Simulation summary

When tetragonal PtCu in #129 is calculated with HSE (remark: doubtful: it includes the strain energy of another functional's geometry), the ΔHf is -0.1 eV atom⁻¹.